DFT results

transition-state theory with Eckart tunneling on r2SCAN-D4//ωB97X-D3(BJ) run on the gas-phase ligand exchange MoF6 + Zn(C2H5)2 → Mo(C2H5)F5 + Zn(C2H5)F (remark: not checked against measurements) finished: log10 of the rate constant in cm³ molecule⁻¹ s⁻¹ (100 °C, high-pressure limit) = -18.5, log10 of the rate constant in cm³ molecule⁻¹ s⁻¹ (200 °C, high-pressure limit) = -17.8, log10 of the rate constant in cm³ molecule⁻¹ s⁻¹ (300 °C, high-pressure limit) = -17.4, log10 of the rate constant in cm³ molecule⁻¹ s⁻¹ (400 °C, high-pressure limit) = -17.0
transition-state theory with Eckart tunneling on ωB97M-V//ωB97X-D3(BJ) run on gas-phase addition MoO2(acac)2 + H2O → MoO(acac)2(OH)2, acac: acetylacetonate (remark: not checked against measurements; may be far slower at low pressure) finished: log10 of the rate constant in cm³ molecule⁻¹ s⁻¹ (100 °C, high-pressure limit) = -29.9, log10 of the rate constant in cm³ molecule⁻¹ s⁻¹ (200 °C, high-pressure limit) = -26.7, log10 of the rate constant in cm³ molecule⁻¹ s⁻¹ (300 °C, high-pressure limit) = -24.5, log10 of the rate constant in cm³ molecule⁻¹ s⁻¹ (400 °C, high-pressure limit) = -22.9
transition-state theory with Eckart tunneling on PBE0-D3(BJ)//ωB97X-D3(BJ) run on abstraction ScCl3(g) + H(g) → ScCl2(g) + HCl(g) (remark: not checked against measurements; in ωB97M-V at 300 °C it's limited by the products' separation, so only an upper bound; overstated, as the saddle lies below the reactants) finished: log10 of the rate constant in cm³ molecule⁻¹ s⁻¹ (100 °C, high-pressure limit) = -18.4, log10 of the rate constant in cm³ molecule⁻¹ s⁻¹ (200 °C, high-pressure limit) = -16.1, log10 of the rate constant in cm³ molecule⁻¹ s⁻¹ (300 °C, high-pressure limit) = -14.7, log10 of the rate constant in cm³ molecule⁻¹ s⁻¹ (400 °C, high-pressure limit) = -13.7
transition-state theory with Eckart tunneling on PBE0-D3(BJ)//ωB97X-D3(BJ) run on the gas-phase reaction HfCpCl3 + Si(OH)(OSiH3)3 → HfCp(OH)Cl2 + SiCl(OSiH3)3, second reactant: a molecular model of a lone silanol; surface modeled: silica (remark: not checked against measurements; another of the model's groups binds in the highest saddle, which may lie too low) finished: log10 of the rate constant in cm³ molecule⁻¹ s⁻¹ (100 °C, high-pressure limit) = -24.7, log10 of the rate constant in cm³ molecule⁻¹ s⁻¹ (200 °C, high-pressure limit) = -23.5, log10 of the rate constant in cm³ molecule⁻¹ s⁻¹ (300 °C, high-pressure limit) = -22.6, log10 of the rate constant in cm³ molecule⁻¹ s⁻¹ (400 °C, high-pressure limit) = -22.0
transition-state theory with Eckart tunneling on PW6B95-D3(BJ)//ωB97X-D3(BJ) run on exchange reaction AlF3(g) + Zn(C2H5)2(g) → Al(C2H5)F2(g) + Zn(C2H5)F(g) (remark: not checked against measurements; in ωB97M-V at 300 °C it's limited by the products' separation, so only an upper bound; part of the path wasn't followed, so the barrier may be higher; overstated, as the saddle lies below the reactants; the pair may be trapped as a complex) finished: log10 of the rate constant in cm³ molecule⁻¹ s⁻¹ (100 °C, high-pressure limit) = -15.4, log10 of the rate constant in cm³ molecule⁻¹ s⁻¹ (200 °C, high-pressure limit) = -14.0, log10 of the rate constant in cm³ molecule⁻¹ s⁻¹ (300 °C, high-pressure limit) = -13.0, log10 of the rate constant in cm³ molecule⁻¹ s⁻¹ (400 °C, high-pressure limit) = -12.3
transition-state theory with Eckart tunneling on r2SCAN-D4//ωB97X-D3(BJ) run on homogeneous gas-phase silylation step MoCl5 + SiHCl3 → Mo(SiCl3)Cl4 + HCl (remark: not checked against measurements) finished: log10 of the rate constant in cm³ molecule⁻¹ s⁻¹ (100 °C, high-pressure limit) = -29.7, log10 of the rate constant in cm³ molecule⁻¹ s⁻¹ (200 °C, high-pressure limit) = -26.8, log10 of the rate constant in cm³ molecule⁻¹ s⁻¹ (300 °C, high-pressure limit) = -24.8, log10 of the rate constant in cm³ molecule⁻¹ s⁻¹ (400 °C, high-pressure limit) = -23.4
transition-state theory with Eckart tunneling on ωB97M-V//ωB97X-D3(BJ) run on gas-phase ligand exchange Cu(dmap)2 + BH3 → CuH(dmap) + BH2OCH(CH2N(CH3)2)(CH3), dmap: 1-dimethylamino-2-propoxide (remark: not checked against measurements; in ωB97M-V at 300 °C it's limited by collisions, so only an upper bound; overstated, as the saddle lies below the reactants) finished: log10 of the rate constant in cm³ molecule⁻¹ s⁻¹ (100 °C, high-pressure limit) = -9.2, log10 of the rate constant in cm³ molecule⁻¹ s⁻¹ (200 °C, high-pressure limit) = -9.2, log10 of the rate constant in cm³ molecule⁻¹ s⁻¹ (300 °C, high-pressure limit) = -9.2, log10 of the rate constant in cm³ molecule⁻¹ s⁻¹ (400 °C, high-pressure limit) = -9.3
transition-state theory with Eckart tunneling on PW6B95-D3(BJ)//ωB97X-D3(BJ) run on gas-phase protolysis Rh(acac)3 + HCl → Rh(acac)2Cl + Hacac, Hacac: acetylacetone (enol), acac: acetylacetonate (remark: the same calculation in ωB97M-V missed its lab check on rates) finished: log10 of the rate constant in cm³ molecule⁻¹ s⁻¹ (100 °C, high-pressure limit) = -26.4, log10 of the rate constant in cm³ molecule⁻¹ s⁻¹ (200 °C, high-pressure limit) = -23.6, log10 of the rate constant in cm³ molecule⁻¹ s⁻¹ (300 °C, high-pressure limit) = -21.7, log10 of the rate constant in cm³ molecule⁻¹ s⁻¹ (400 °C, high-pressure limit) = -20.4
transition-state theory with Eckart tunneling on PW6B95-D3(BJ)//ωB97X-D3(BJ) run on gas-phase reaction SiCl3(CH2CH2CH3) + Si(OH)2(OSiH3)2 → Si(OH)(OSiH3)2(OSiCl2(CH2CH2CH3)) + HCl, second reactant: a molecular model of a geminal silanol; surface modeled: silica (remark: not checked against measurements; part of the path wasn't followed, so the barrier may be higher) finished: log10 of the rate constant in cm³ molecule⁻¹ s⁻¹ (100 °C, high-pressure limit) = -24.4, log10 of the rate constant in cm³ molecule⁻¹ s⁻¹ (200 °C, high-pressure limit) = -23.0, log10 of the rate constant in cm³ molecule⁻¹ s⁻¹ (300 °C, high-pressure limit) = -22.0, log10 of the rate constant in cm³ molecule⁻¹ s⁻¹ (400 °C, high-pressure limit) = -21.3
transition-state theory with Eckart tunneling on PW6B95-D3(BJ)//ωB97X-D3(BJ) run on homogeneous gas-phase silylation step RhH(CO)4 + Si2H6 → Rh(SiH3)(CO)4 + SiH4 (remark: not checked against measurements) finished: log10 of the rate constant in cm³ molecule⁻¹ s⁻¹ (100 °C, high-pressure limit) = -41.6, log10 of the rate constant in cm³ molecule⁻¹ s⁻¹ (200 °C, high-pressure limit) = -35.9, log10 of the rate constant in cm³ molecule⁻¹ s⁻¹ (300 °C, high-pressure limit) = -32.1, log10 of the rate constant in cm³ molecule⁻¹ s⁻¹ (400 °C, high-pressure limit) = -29.5
transition-state theory with Eckart tunneling on PW6B95-D3(BJ)//ωB97X-D3(BJ) run on the gas-phase ligand exchange Si(OCH3)4 + Al(CH3)3 → Si(CH3)(OCH3)3 + Al(CH3O)(CH3)2 (remark: not checked against measurements) finished: log10 of the rate constant in cm³ molecule⁻¹ s⁻¹ (100 °C, high-pressure limit) = -19.8, log10 of the rate constant in cm³ molecule⁻¹ s⁻¹ (200 °C, high-pressure limit) = -19.0, log10 of the rate constant in cm³ molecule⁻¹ s⁻¹ (300 °C, high-pressure limit) = -18.4, log10 of the rate constant in cm³ molecule⁻¹ s⁻¹ (400 °C, high-pressure limit) = -18.0
transition-state theory with Eckart tunneling on ωB97M-V//ωB97X-D3(BJ) run on gas-phase reaction Si(OCH3)3(CH2CH2CH3) + SiH(OSiH3)3 → SiH(OCH3)2(CH2CH2CH3) + Si(OCH3)(OSiH3)3, second reactant: a molecular model of a hydride; surface modeled: silica (remark: not checked against measurements) finished: log10 of the rate constant in cm³ molecule⁻¹ s⁻¹ (100 °C, high-pressure limit) = -28.6, log10 of the rate constant in cm³ molecule⁻¹ s⁻¹ (200 °C, high-pressure limit) = -26.2, log10 of the rate constant in cm³ molecule⁻¹ s⁻¹ (300 °C, high-pressure limit) = -24.6, log10 of the rate constant in cm³ molecule⁻¹ s⁻¹ (400 °C, high-pressure limit) = -23.4
transition-state theory with Eckart tunneling on PW6B95-D3(BJ)//ωB97X-D3(BJ) run on gas-phase silylation Co(tmeda)Cl2 + Si2H6 → Co(tmeda)(SiH3)Cl + SiH3Cl, tmeda: tetramethylethylenediamine (remark: not checked against measurements) finished: log10 of the rate constant in cm³ molecule⁻¹ s⁻¹ (100 °C, high-pressure limit) = -31.5, log10 of the rate constant in cm³ molecule⁻¹ s⁻¹ (200 °C, high-pressure limit) = -28.1, log10 of the rate constant in cm³ molecule⁻¹ s⁻¹ (300 °C, high-pressure limit) = -25.9, log10 of the rate constant in cm³ molecule⁻¹ s⁻¹ (400 °C, high-pressure limit) = -24.3
transition-state theory with Eckart tunneling on PW6B95-D3(BJ)//ωB97X-D3(BJ) run on abstraction SiH2I2(g) + Cl(g) → SiHI2(g) + HCl(g) (remark: a lower saddle may exist; overstated, as the saddle lies below the reactants) finished: log10 of the rate constant in cm³ molecule⁻¹ s⁻¹ (100 °C, high-pressure limit) = -10.3, log10 of the rate constant in cm³ molecule⁻¹ s⁻¹ (200 °C, high-pressure limit) = -10.5, log10 of the rate constant in cm³ molecule⁻¹ s⁻¹ (300 °C, high-pressure limit) = -10.6, log10 of the rate constant in cm³ molecule⁻¹ s⁻¹ (400 °C, high-pressure limit) = -10.7
transition-state theory with Eckart tunneling on r2SCAN-D4//ωB97X-D3(BJ) run on the gas-phase abstraction MoOF4 + SiCl3 → MoOF3 + SiCl3F (remark: not checked against measurements; part of the path wasn't followed, so the barrier may be higher; overstated, as the saddle lies below the reactants) finished: log10 of the rate constant in cm³ molecule⁻¹ s⁻¹ (100 °C, high-pressure limit) = -12.0, log10 of the rate constant in cm³ molecule⁻¹ s⁻¹ (200 °C, high-pressure limit) = -12.6, log10 of the rate constant in cm³ molecule⁻¹ s⁻¹ (300 °C, high-pressure limit) = -13.0, log10 of the rate constant in cm³ molecule⁻¹ s⁻¹ (400 °C, high-pressure limit) = -13.2
transition-state theory with Eckart tunneling on ωB97M-V//ωB97X-D3(BJ) run on gas-phase reaction Hf(CH3O)3Cp + cyclo[CH2SiH2CH2SiH2] → Hf(CH2SiH2CH2SiH2OCH3)(CH3O)2Cp, second reactant: a molecular model of a carbosilane ring of two Si; surface modeled: a low-k organosilicate (remark: not checked against measurements) finished: log10 of the rate constant in cm³ molecule⁻¹ s⁻¹ (100 °C, high-pressure limit) = -23.6, log10 of the rate constant in cm³ molecule⁻¹ s⁻¹ (200 °C, high-pressure limit) = -22.2, log10 of the rate constant in cm³ molecule⁻¹ s⁻¹ (300 °C, high-pressure limit) = -21.3, log10 of the rate constant in cm³ molecule⁻¹ s⁻¹ (400 °C, high-pressure limit) = -20.6
transition-state theory with Eckart tunneling on r2SCAN-D4//ωB97X-D3(BJ) run on addition MoO2F2(g) + Si2H6(g) → MoO(SiH3O)(SiH3)F2(g) (remark: not checked against measurements; may be far slower at low pressure) finished: log10 of the rate constant in cm³ molecule⁻¹ s⁻¹ (100 °C, high-pressure limit) = -30.1, log10 of the rate constant in cm³ molecule⁻¹ s⁻¹ (200 °C, high-pressure limit) = -26.9, log10 of the rate constant in cm³ molecule⁻¹ s⁻¹ (300 °C, high-pressure limit) = -24.7, log10 of the rate constant in cm³ molecule⁻¹ s⁻¹ (400 °C, high-pressure limit) = -23.2
transition-state theory with Eckart tunneling on r2SCAN-D4//ωB97X-D3(BJ) run on the gas-phase oxidative addition RhCl(PF3)2 + H2 → RhH2Cl(PF3)2 (remark: the same calculation in ωB97M-V missed its lab check on rates; in ωB97M-V at 300 °C it's limited by collisions, so only an upper bound; overstated, as the saddle lies below the reactants; may be far slower at low pressure) finished: log10 of the rate constant in cm³ molecule⁻¹ s⁻¹ (100 °C, high-pressure limit) = -8.8, log10 of the rate constant in cm³ molecule⁻¹ s⁻¹ (200 °C, high-pressure limit) = -8.9, log10 of the rate constant in cm³ molecule⁻¹ s⁻¹ (300 °C, high-pressure limit) = -9.2, log10 of the rate constant in cm³ molecule⁻¹ s⁻¹ (400 °C, high-pressure limit) = -9.5
transition-state theory with Eckart tunneling on CCSD(T)//ωB97X-D3(BJ) run on the gas-phase insertion SiCl(CH3)3 + SiH2 → CH3SiH2SiCl(CH3)CH3 (remark: the same calculation in ωB97M-V missed its lab check on rates; may be far slower at low pressure) finished: log10 of the rate constant in cm³ molecule⁻¹ s⁻¹ (100 °C, high-pressure limit) = -20.3, log10 of the rate constant in cm³ molecule⁻¹ s⁻¹ (200 °C, high-pressure limit) = -19.1, log10 of the rate constant in cm³ molecule⁻¹ s⁻¹ (300 °C, high-pressure limit) = -18.2, log10 of the rate constant in cm³ molecule⁻¹ s⁻¹ (400 °C, high-pressure limit) = -17.5
transition-state theory with Eckart tunneling on PW6B95-D3(BJ)//ωB97X-D3(BJ) run on the gas-phase protolysis Pt(CH3)2(cod) + N2H4 → Pt(NH2NH)(CH3)(cod) + CH4, cod: 1,5-cyclooctadiene (remark: the same calculation in ωB97M-V missed its lab check on rates) finished: log10 of the rate constant in cm³ molecule⁻¹ s⁻¹ (100 °C, high-pressure limit) = -35.6, log10 of the rate constant in cm³ molecule⁻¹ s⁻¹ (200 °C, high-pressure limit) = -31.5, log10 of the rate constant in cm³ molecule⁻¹ s⁻¹ (300 °C, high-pressure limit) = -28.6, log10 of the rate constant in cm³ molecule⁻¹ s⁻¹ (400 °C, high-pressure limit) = -26.5
transition-state theory with Eckart tunneling on ωB97M-V//ωB97X-D3(BJ) run on SiH(CH3)3 + OH → Si(CH3)3 + H2O (abstraction, gas phase) (remark: overstated, as the saddle lies below the reactants) finished: log10 of the rate constant in cm³ molecule⁻¹ s⁻¹ (100 °C, high-pressure limit) = -10.5, log10 of the rate constant in cm³ molecule⁻¹ s⁻¹ (200 °C, high-pressure limit) = -10.6, log10 of the rate constant in cm³ molecule⁻¹ s⁻¹ (300 °C, high-pressure limit) = -10.7, log10 of the rate constant in cm³ molecule⁻¹ s⁻¹ (400 °C, high-pressure limit) = -10.8
transition-state theory with Eckart tunneling on CCSD(T)//ωB97X-D3(BJ) run on the gas-phase silylation SiH2Cl2 + SiH4 → SiH3SiH2Cl + HCl (remark: not checked against measurements) finished: log10 of the rate constant in cm³ molecule⁻¹ s⁻¹ (100 °C, high-pressure limit) = -47.1, log10 of the rate constant in cm³ molecule⁻¹ s⁻¹ (200 °C, high-pressure limit) = -39.8, log10 of the rate constant in cm³ molecule⁻¹ s⁻¹ (300 °C, high-pressure limit) = -35.0, log10 of the rate constant in cm³ molecule⁻¹ s⁻¹ (400 °C, high-pressure limit) = -31.5
transition-state theory with Eckart tunneling on PBE0-D3(BJ)//ωB97X-D3(BJ) run on exchange reaction BBr3(g) + AlH3(g) → BHBr2(g) + AlH2Br(g) (remark: not checked against measurements; in ωB97M-V at 300 °C it's limited by collisions, so only an upper bound; overstated, as the saddle lies below the reactants) finished: log10 of the rate constant in cm³ molecule⁻¹ s⁻¹ (100 °C, high-pressure limit) = -9.4, log10 of the rate constant in cm³ molecule⁻¹ s⁻¹ (200 °C, high-pressure limit) = -9.3, log10 of the rate constant in cm³ molecule⁻¹ s⁻¹ (300 °C, high-pressure limit) = -9.3, log10 of the rate constant in cm³ molecule⁻¹ s⁻¹ (400 °C, high-pressure limit) = -9.2
transition-state theory with Eckart tunneling on PW6B95-D3(BJ)//ωB97X-D3(BJ) run on vapor-phase conversion of Pt(CH3)2 into PtH(CH3)2(OH) via H2O oxidative addition (remark: the same calculation in ωB97M-V missed its lab check on rates; may be far slower at low pressure) finished: log10 of the rate constant in cm³ molecule⁻¹ s⁻¹ (100 °C, high-pressure limit) = -24.5, log10 of the rate constant in cm³ molecule⁻¹ s⁻¹ (200 °C, high-pressure limit) = -22.0, log10 of the rate constant in cm³ molecule⁻¹ s⁻¹ (300 °C, high-pressure limit) = -20.4, log10 of the rate constant in cm³ molecule⁻¹ s⁻¹ (400 °C, high-pressure limit) = -19.2
transition-state theory with Eckart tunneling on r2SCAN-D4//ωB97X-D3(BJ) run on gas-phase reaction MoCl5 + Si(OH)(CH3)(OSiH3)2 → Mo(OSi(CH3)(OSiH3)2)Cl4 + HCl, second reactant: a molecular model of a silanol beside a methyl; surface modeled: a low-k organosilicate (remark: not checked against measurements; overstated, as the saddle lies below the reactants) finished: log10 of the rate constant in cm³ molecule⁻¹ s⁻¹ (100 °C, high-pressure limit) = -15.5, log10 of the rate constant in cm³ molecule⁻¹ s⁻¹ (200 °C, high-pressure limit) = -15.9, log10 of the rate constant in cm³ molecule⁻¹ s⁻¹ (300 °C, high-pressure limit) = -16.1, log10 of the rate constant in cm³ molecule⁻¹ s⁻¹ (400 °C, high-pressure limit) = -16.2
transition-state theory with Eckart tunneling on ωB97M-V//ωB97X-D3(BJ) run on exchange reaction NbF5(g) + SiH2Cl2(g) → NbHF4(g) + SiHCl2F(g) (remark: not checked against measurements) finished: log10 of the rate constant in cm³ molecule⁻¹ s⁻¹ (100 °C, high-pressure limit) = -23.9, log10 of the rate constant in cm³ molecule⁻¹ s⁻¹ (200 °C, high-pressure limit) = -22.0, log10 of the rate constant in cm³ molecule⁻¹ s⁻¹ (300 °C, high-pressure limit) = -20.8, log10 of the rate constant in cm³ molecule⁻¹ s⁻¹ (400 °C, high-pressure limit) = -19.8
transition-state theory with Eckart tunneling on PW6B95-D3(BJ)//ωB97X-D3(BJ) run on MoO2I2 + CH3 → MoO2I + CH3I (abstraction, gas phase) (remark: not checked against measurements; part of the path wasn't followed, so the barrier may be higher) finished: log10 of the rate constant in cm³ molecule⁻¹ s⁻¹ (100 °C, high-pressure limit) = -14.6, log10 of the rate constant in cm³ molecule⁻¹ s⁻¹ (200 °C, high-pressure limit) = -13.8, log10 of the rate constant in cm³ molecule⁻¹ s⁻¹ (300 °C, high-pressure limit) = -13.5, log10 of the rate constant in cm³ molecule⁻¹ s⁻¹ (400 °C, high-pressure limit) = -13.3
transition-state theory with Eckart tunneling on PBE0-D3(BJ)//ωB97X-D3(BJ) run on gas-phase reaction Hf(CH3O)3Cp + cyclo[NHSiH2NHSiH2] → Hf(NHSiH2NHSiH2(cyclo[CHCHCHCHCH]))(CH3O)3, second reactant: a molecular model of a silazane ring of two Si; surface modeled: silicon nitride (remark: not checked against measurements; another of the model's groups binds in the highest saddle, which may lie too low; a structure keeps a stray imaginary mode) finished: log10 of the rate constant in cm³ molecule⁻¹ s⁻¹ (100 °C, high-pressure limit) = -23.6, log10 of the rate constant in cm³ molecule⁻¹ s⁻¹ (200 °C, high-pressure limit) = -22.1, log10 of the rate constant in cm³ molecule⁻¹ s⁻¹ (300 °C, high-pressure limit) = -21.0, log10 of the rate constant in cm³ molecule⁻¹ s⁻¹ (400 °C, high-pressure limit) = -20.3
transition-state theory with Eckart tunneling on PBE0-D3(BJ)//ωB97X-D3(BJ) run on exchange reaction SiF4(g) + SiH3N(CH3)2(g) → SiF3N(CH3)2(g) + SiH3F(g) (remark: not checked against measurements) finished: log10 of the rate constant in cm³ molecule⁻¹ s⁻¹ (100 °C, high-pressure limit) = -21.2, log10 of the rate constant in cm³ molecule⁻¹ s⁻¹ (200 °C, high-pressure limit) = -20.0, log10 of the rate constant in cm³ molecule⁻¹ s⁻¹ (300 °C, high-pressure limit) = -19.1, log10 of the rate constant in cm³ molecule⁻¹ s⁻¹ (400 °C, high-pressure limit) = -18.5
transition-state theory with Eckart tunneling on ωB97M-V//ωB97X-D3(BJ) run on gas-phase reaction Al(CH3CH(CH3)O)(CH3)2 + Si(OCH3)(OSiH3)3 → Al(OSi(OSiH3)3)(CH3CH(CH3)O)(CH3) + C2H6, second reactant: a molecular model of a methoxy group; surface modeled: silica (remark: not checked against measurements) finished: log10 of the rate constant in cm³ molecule⁻¹ s⁻¹ (100 °C, high-pressure limit) = -40.8, log10 of the rate constant in cm³ molecule⁻¹ s⁻¹ (200 °C, high-pressure limit) = -36.1, log10 of the rate constant in cm³ molecule⁻¹ s⁻¹ (300 °C, high-pressure limit) = -33.0, log10 of the rate constant in cm³ molecule⁻¹ s⁻¹ (400 °C, high-pressure limit) = -30.7
transition-state theory with Eckart tunneling on PW6B95-D3(BJ)//ωB97X-D3(BJ) run on addition WOCl4(g) + HCl(g) → W(OH)Cl5(g) (remark: not checked against measurements; may be far slower at low pressure) finished: log10 of the rate constant in cm³ molecule⁻¹ s⁻¹ (100 °C, high-pressure limit) = -24.9, log10 of the rate constant in cm³ molecule⁻¹ s⁻¹ (200 °C, high-pressure limit) = -22.5, log10 of the rate constant in cm³ molecule⁻¹ s⁻¹ (300 °C, high-pressure limit) = -20.9, log10 of the rate constant in cm³ molecule⁻¹ s⁻¹ (400 °C, high-pressure limit) = -19.7
transition-state theory with Eckart tunneling on PW6B95-D3(BJ)//ωB97X-D3(BJ) run on gas-phase reaction SiCl3(CH2CH2CH3) + Si(NH2)3 → SiCl2(CH2CH2CH3) + SiCl(NH2)3, second reactant: a molecular model of a K centre, which is a threefold Si with an unpaired electron; surface modeled: silicon nitride (remark: not checked against measurements) finished: log10 of the rate constant in cm³ molecule⁻¹ s⁻¹ (100 °C, high-pressure limit) = -19.6, log10 of the rate constant in cm³ molecule⁻¹ s⁻¹ (200 °C, high-pressure limit) = -18.8, log10 of the rate constant in cm³ molecule⁻¹ s⁻¹ (300 °C, high-pressure limit) = -18.2, log10 of the rate constant in cm³ molecule⁻¹ s⁻¹ (400 °C, high-pressure limit) = -17.8